Calculated properties

rVV10 run on Hf2SSe3 (P2/m), sheet, 2 layers finished: electron affinity = 5.19 eV